Computed values

formula & system & method & remark & quadrupole coupling C_Q of ⁷¹Ga [MHz] \\
\hline
amorphous InGaZnO$_{4}$ with a low mass density of 4.75 g cm⁻³ & Ga atom (bonded to 4 O; 3.62 Å from the defect) at an O vacancy (charge +2; the missing O was bonded to 1 In, 1 Ga and 2 Zn; nearest metals Zn at 2.0 Å, Ga at 2.1 Å, Zn at 2.1 Å, In at 2.9 Å and Zn at 3.1 Å) & HSE06 on r2SCAN geometries & such values missed their lab check; a learned potential made the glass & -33.7 \\